At the ωB97X-D3(BJ) level, gaseous TaHF4⁺ (doublet, rearranged, cation of: tetrafluorohydridotantalum) shows a Ta-H internuclear distance of 2.978 Å and a closest Ta-F distance of 1.812 Å.

At the ωB97X-D3(BJ) level, gaseous TaH2Cl3 (name: trichlorodihydridotantalum) shows a distance from the tantalum centre to a ligand hydrogen atom of 1.736 Å, a shortest distance from the central tantalum atom to a ligand chlorine atom of 2.266 Å, a maximum centre-to-ligand Ta–Cl distance of 2.281 Å, a min ∠Cl-Ta-Cl of 102 degrees, a largest ∠Cl–Ta–Cl of 156 degrees and a smallest Cl–Ta–H valence angle of 84 degrees.

According to ωB97X-D3(BJ), gaseous TaHCl (name: chlorohydridotantalum) (remark: a ground state's spin is unsure) has a Ta-H internuclear distance of 1.811 Å, a Ta-Cl internuclear distance of 2.289 Å and a Cl–Ta–H angle of 134 degrees.

According to PBE0-D3(BJ), gaseous TaH(OMe)4 has a Ta-H internuclear separation (center-ligand) of 1.778 Å, a closest Ta-O separation between the central atom and its ligands of 1.879 Å, a longest center-to-ligand Ta-O distance of 1.901 Å, an intrinsic atomic orbital charge on the central Ta of 1.66 e and an atoms-in-molecules (AIM) charge of the central Ta atom of 2.83 e.

At the ωB97X-D3(BJ) level, gaseous TaH4 (name: tantalum tetrahydride) shows a distance from the tantalum centre to a ligand hydrogen atom of 1.774 Å, a min ∠H-Ta-H of 106 degrees and a largest ∠H–Ta–H of 111 degrees.

According to ωB97X-D3(BJ), gas-phase ligand exchange between TaF<sub>5</sub> and Si<sub>2</sub>H<sub>6</sub> to form TaHF<sub>4</sub> and SiH<sub>3</sub>SiH<sub>2</sub>F has a r(Ta–H) for the bond formed in the first product of 1.75 Å, a Mayer bond order of the new Ta-H bond in the first product of 0.98, a Hirshfeld partial charge on the Ta atom of the first product of 0.94 e, a d(Si–F) of the new bond in the second product of 1.61 Å, a BO_Mayer(Si–F) of the new bond in product 2 of 1.06 and a Hirshfeld atomic charge of silicon at the reaction centre in the second product of 0.33 e.

According to ωB97X-D3(BJ), gaseous TaHCl2 (name: dichlorohydridotantalum) has a Ta-H internuclear distance of 1.760 Å, a distance from the tantalum centre to a ligand chlorine atom of 2.280 Å, a Cl–Ta–Cl valence angle of 140 degrees and a Cl–Ta–H angle of 110 degrees.

At the ωB97X-D3(BJ) level, gaseous TaH2Cl (name: chlorodihydridotantalum) shows a distance from the tantalum centre to a ligand hydrogen atom of 1.786 Å, a Ta-Cl internuclear distance of 2.277 Å, a Cl–Ta–H angle of 123 degrees and a H–Ta–H valence angle of 114 degrees.

According to ωB97X-D3(BJ), gas-phase ligand exchange between TaF<sub>5</sub> and BH<sub>3</sub> to form TaHF<sub>4</sub> and BH<sub>2</sub>F has a r(Ta–H) for the bond formed in the first product of 1.75 Å, a Mayer bond order of the new Ta-H bond in the first product of 0.98, a Hirshfeld partial charge on the Ta atom of the first product of 0.94 e, a d(B–F) of the new bond in the second product of 1.32 Å, a BO_Mayer(B–F) of the new bond in product 2 of 1.21 and a net charge on B in the second product from Hirshfeld population analysis of 0.26 e.

At the ωB97X-D3(BJ) level, gas-phase ligand exchange between TaF<sub>5</sub> and AlH<sub>3</sub> to form TaHF<sub>4</sub> and AlH<sub>2</sub>F shows a r(Ta–H) for the bond formed in the first product of 1.75 Å, a Mayer bond order of the new Ta-H bond in the first product of 0.98, a Hirshfeld partial charge on the Ta atom of the first product of 0.94 e, a d(Al–F) of the new bond in the second product of 1.66 Å, a BO_Mayer(Al–F) of the new bond in product 2 of 1.08 and a net charge on Al in the second product from Hirshfeld population analysis of 0.61 e.

At the ωB97X-D3(BJ) level, gas-phase ligand exchange between Ta(CH<sub>3</sub>O)<sub>5</sub> and BH<sub>3</sub> to form TaH(CH<sub>3</sub>O)<sub>4</sub> and BH<sub>2</sub>OCH<sub>3</sub> shows a r(Ta–H) for the bond formed in the first product of 1.79 Å, a Mayer bond order of the new Ta-H bond in the first product of 0.98, a Hirshfeld partial charge on the Ta atom of the first product of 0.78 e, a d(B–O) of the new bond in the second product of 1.34 Å, a BO_Mayer(B–O) of the new bond in product 2 of 1.38 and a net charge on B in the second product from Hirshfeld population analysis of 0.19 e.

At the ωB97X-D3(BJ) level, gaseous TaHCl3⁺ (singlet, cation of: trichlorohydridotantalum) shows a Ta-H internuclear distance of 1.730 Å, a distance from the tantalum centre to a ligand chlorine atom of 2.195 Å, a Cl–Ta–Cl valence angle of 114 degrees and a Cl–Ta–H angle of 104 degrees.